First-principles data

Compound & Symmetry & Theory & E$_{f}$ [eV per atom] \\
\hline
Au$_{5}$In$_{3}$O$_{4}$ & C2/m & PBE & -0.20 \\
O$_{6}$PbSrTi$_{2}$ & Pmm2 & PBE & -2.71 \\